First-principles data

PET-MAD-S 1.6 (machine-learned potential) run on CdHgSTe in P3m1 finished: shear modulus (Hill average) = 12.98 GPa, Young's modulus (Hill average) = 35.61 GPa, elastic constant C11 = 64.35 GPa, elastic constant C12 = 39.45 GPa, elastic constant C13 = 32.67 GPa, elastic constant C33 = 77.91 GPa
EAM (force field) run on Co3Pt5 in Pmm2 finished: shear modulus (Hill average) = 40.37 GPa, Young's modulus (Hill average) = 113.6 GPa, Poisson's ratio (Hill average) = 0.407, longitudinal speed of sound in a polycrystal = 3.818 km/s, transverse speed of sound in a polycrystal = 1.513 km/s, elastic Debye temperature = 214.0 K
MACE-MPA-0 (machine-learned potential) run on Ir8CuAg in P4/m, no. 83 finished: shear modulus (Hill average) = 133.7 GPa, Young's modulus (Hill average) = 351.9 GPa, elastic constant C11 = 474.0 GPa, elastic constant C12 = 233.4 GPa, elastic constant C13 = 250.4 GPa, elastic constant C33 = 455.6 GPa
rev-vdW-DF2 run on Bi2SSe2 in R3m, no. 160 finished: shear modulus (Hill average) = 21.91 GPa, Young's modulus (Hill average) = 54.51 GPa, elastic constant C11 = 84.59 GPa, elastic constant C12 = 24.31 GPa, elastic constant C13 = 21.68 GPa
SevenNet-0 (machine-learned potential) run on Mg4Be3S6Se in R3m finished: shear modulus (Hill average) = 22.43 GPa, Young's modulus (Hill average) = 60.04 GPa, elastic constant C11 = 91.82 GPa, elastic constant C12 = 47.31 GPa, elastic constant C13 = 38.79 GPa, elastic constant C33 = 127.7 GPa
r²SCAN run on Ta5Mn4Rh in P4/mmm, no. 123 finished: shear modulus (Hill average) = 93.48 GPa, Young's modulus (Hill average) = 249.6 GPa, elastic constant C11 = 409.0 GPa, elastic constant C12 = 133.2 GPa, elastic constant C13 = 209.9 GPa, elastic constant C33 = 345.2 GPa
MACE-MPA-0 (machine-learned potential) run on Sr2Rh4NiSn3 in P-4m2, no. 115 finished: shear modulus (Hill average) = 18.94 GPa, Young's modulus (Hill average) = 52.61 GPa, elastic constant C11 = 102.3 GPa, elastic constant C12 = 50.47 GPa, elastic constant C13 = 77.39 GPa, elastic constant C33 = 120.9 GPa
MACE-MPA-0 (machine-learned potential) run on Cs4CdZnGe2 in C2/m, no. 12 finished: shear modulus (Hill average) = 4.01 GPa, Young's modulus (Hill average) = 10.69 GPa, Poisson's ratio (Hill average) = 0.333, longitudinal speed of sound in a polycrystal = 1.930 km/s, transverse speed of sound in a polycrystal = 0.966 km/s, elastic Debye temperature = 93.33 K
MACE-MPA-0+D3(BJ) (machine-learned potential) run on LiO2I in Cmcm, no. 63 finished: shear modulus (Hill average) = 14.53 GPa, Young's modulus (Hill average) = 38.28 GPa, Poisson's ratio (Hill average) = 0.317
MACE-MPA-0 (machine-learned potential) run on CaGaP2O8 in C2/m, no. 12 finished: shear modulus (Hill average) = 37.35 GPa, Young's modulus (Hill average) = 93.85 GPa, Poisson's ratio (Hill average) = 0.257, longitudinal speed of sound in a polycrystal = 5.900 km/s, transverse speed of sound in a polycrystal = 3.376 km/s, elastic Debye temperature = 479.2 K
MACE-MPA-0 (machine-learned potential) run on Zn2P2O7 in P21/c, no. 14 finished: shear modulus (Hill average) = 44.91 GPa, Young's modulus (Hill average) = 117.5 GPa, highest zone-centre vibration of the computed cell = 1163 cm⁻¹, Poisson's ratio (Hill average) = 0.308, longitudinal speed of sound in a polycrystal = 6.332 km/s, transverse speed of sound in a polycrystal = 3.336 km/s
rVV10 run on NOBr in Pnma, no. 62 finished: shear modulus (Hill average) = 5.18 GPa, Young's modulus (Hill average) = 13.81 GPa, Poisson's ratio (Hill average) = 0.334
PET-OMAD-S (machine-learned potential) run on Lu3CP in Cmcm, no. 63, at the lattice parameters of Sc3CP finished: shear modulus (Hill average) = 50.77 GPa, Young's modulus (Hill average) = 135.2 GPa, Poisson's ratio (Hill average) = 0.332, longitudinal speed of sound in a polycrystal = 4.147 km/s, transverse speed of sound in a polycrystal = 2.081 km/s, elastic Debye temperature = 275.3 K
DFT-LDA run on TiFe2Ge in Fm-3m, no. 225, at the lattice parameters of HfFe2Ge (remark: doubtful: differences from other cells or methods may come from unequal k-meshes, smearings or other settings) finished: shear modulus (Hill average) = 98.88 GPa, Young's modulus (Hill average) = 245.1 GPa, elastic constant C11 = 297.8 GPa, elastic constant C12 = 86.03 GPa, elastic constant C44 = 94.46 GPa
MACE-MPA-0 (machine-learned potential) run on Ir2B3 in P63/mmc (remark: doubtful: it relaxed to a cell whose proportions differ from the given one's by over 8%) finished: shear modulus (Hill average) = 82.42 GPa, Young's modulus (Hill average) = 226.4 GPa, elastic constant C11 = 303.5 GPa, elastic constant C12 = 231.8 GPa, elastic constant C13 = 265.9 GPa, elastic constant C33 = 817.8 GPa
MACE-MPA-0 (machine-learned potential) run on NbMoAl6 in P4/mmm, no. 123 finished: shear modulus (Hill average) = 102.1 GPa, Young's modulus (Hill average) = 252.2 GPa, elastic constant C11 = 238.2 GPa, elastic constant C12 = 162.9 GPa, elastic constant C13 = 69.39 GPa, elastic constant C33 = 345.3 GPa
MACE-MPA-0 (machine-learned potential) run on Ni3AlS4 in I-42m, no. 121 finished: shear modulus (Hill average) = 20.77 GPa, Young's modulus (Hill average) = 57.64 GPa, elastic constant C11 = 98.93 GPa, elastic constant C12 = 78.95 GPa, elastic constant C13 = 77.99 GPa, elastic constant C33 = 102.3 GPa
GGA-PBEsol run on Na2AuGaF6 in C2/m, no. 12 finished: shear modulus (Hill average) = 14.76 GPa, Young's modulus (Hill average) = 38.80 GPa, Poisson's ratio (Hill average) = 0.314, longitudinal speed of sound in a polycrystal = 3.352 km/s, transverse speed of sound in a polycrystal = 1.744 km/s
r²SCAN run on rosiaite-type NiSb2O6 in P-31m, no. 162 finished: shear modulus (Hill average) = 73.46 GPa, Young's modulus (Hill average) = 189.7 GPa, elastic constant C11 = 328.5 GPa, elastic constant C12 = 154.8 GPa, elastic constant C13 = 79.58 GPa, elastic constant C33 = 176.8 GPa
EAM (force field) run on CoPt3 in P4/nmm, no. 129 finished: shear modulus (Hill average) = 63.17 GPa, Young's modulus (Hill average) = 174.4 GPa, elastic constant C11 = 361.2 GPa, elastic constant C12 = 203.1 GPa, elastic constant C13 = 218.6 GPa, elastic constant C33 = 246.8 GPa
PET-OMat-S (machine-learned potential) run on Ta4RuAu in P4/mmm (remark: doubtful: it relaxed to a cell whose proportions differ from the given one's by over 8%) finished: shear modulus (Hill average) = 25.58 GPa, Young's modulus (Hill average) = 73.55 GPa, elastic constant C11 = 261.4 GPa, elastic constant C12 = 128.9 GPa, elastic constant C13 = 205.5 GPa, elastic constant C33 = 232.6 GPa
DFT-LDA run on MnCoNbSi2 in I-4m2, no. 119 (remark: not the ground state; doubtful) finished: shear modulus (Hill average) = 73.75 GPa, Young's modulus (Hill average) = 199.3 GPa, elastic constant C11 = 294.4 GPa, elastic constant C12 = 181.9 GPa, elastic constant C13 = 193.2 GPa, elastic constant C33 = 279.9 GPa
GGA-PBEsol run on Na2BeGeP2 in P3m1 finished: shear modulus (Hill average) = 25.57 GPa, Young's modulus (Hill average) = 64.96 GPa, elastic constant C11 = 138.8 GPa, elastic constant C12 = 32.42 GPa, elastic constant C13 = 12.78 GPa
MACE-MPA-0 (machine-learned potential) run on InAl4P4As in I-4 finished: shear modulus (Hill average) = 41.29 GPa, Young's modulus (Hill average) = 107.4 GPa, elastic constant C11 = 134.3 GPa, elastic constant C12 = 61.22 GPa, elastic constant C13 = 72.71 GPa, elastic constant C33 = 128.0 GPa
PET-OMat-S (machine-learned potential) run on MgGa2Se3Te in C2, no. 5 finished: shear modulus (Hill average) = 17.96 GPa, Young's modulus (Hill average) = 45.06 GPa, highest zone-centre vibration of the computed cell = 279.2 cm⁻¹, energy relative to the P1 order with 50% unlike pairs = 7.140 meV/atom, Poisson's ratio (Hill average) = 0.254, longitudinal speed of sound in a polycrystal = 3.498 km/s
PET-MAD-S 1.6 (machine-learned potential) run on BeAg2PbTe4 in Ama2, no. 40 finished: shear modulus (Hill average) = 10.23 GPa, Young's modulus (Hill average) = 28.33 GPa, Poisson's ratio (Hill average) = 0.384, longitudinal speed of sound in a polycrystal = 2.963 km/s, transverse speed of sound in a polycrystal = 1.285 km/s, elastic Debye temperature = 136.8 K
PET-OMAD-S (machine-learned potential) run on Cd2Al3GaTe8 in C2 finished: shear modulus (Hill average) = 17.48 GPa, Young's modulus (Hill average) = 43.65 GPa, Poisson's ratio (Hill average) = 0.248, longitudinal speed of sound in a polycrystal = 3.155 km/s, transverse speed of sound in a polycrystal = 1.826 km/s, elastic Debye temperature = 190.9 K
SevenNet-l3i5 (machine-learned potential) run on TaAg in P4/mmm, no. 123 finished: shear modulus (Hill average) = 43.45 GPa, Young's modulus (Hill average) = 119.8 GPa, elastic constant C11 = 256.6 GPa, elastic constant C12 = 118.2 GPa, elastic constant C13 = 127.9 GPa, elastic constant C33 = 224.4 GPa
GGA-PBEsol run on BaB2GeO6 in R-3, no. 148 finished: shear modulus (Hill average) = 49.77 GPa, Young's modulus (Hill average) = 131.1 GPa, elastic constant C11 = 271.1 GPa, elastic constant C12 = 80.52 GPa, elastic constant C13 = 85.28 GPa
MACE-MPA-0 (machine-learned potential) run on BaLuCuCoO5 in P4mm, no. 99 finished: shear modulus (Hill average) = 49.60 GPa, Young's modulus (Hill average) = 128.3 GPa, elastic constant C11 = 220.5 GPa, elastic constant C12 = 129.8 GPa, elastic constant C13 = 61.77 GPa, elastic constant C33 = 101.2 GPa
MACE-MPA-0+D3(BJ) (machine-learned potential) run on Li3NbO4 in I-42m, no. 121 finished: shear modulus (Hill average) = 32.05 GPa, Young's modulus (Hill average) = 82.87 GPa, elastic constant C11 = 87.27 GPa, elastic constant C12 = 55.08 GPa, elastic constant C13 = 54.84 GPa, elastic constant C33 = 96.97 GPa
PET-OMat-S (machine-learned potential) run on CaAuP in P-6m2, no. 187 finished: shear modulus (Hill average) = 32.06 GPa, Young's modulus (Hill average) = 83.51 GPa, elastic constant C11 = 148.5 GPa, elastic constant C12 = 74.05 GPa, elastic constant C13 = 39.61 GPa, elastic constant C33 = 78.80 GPa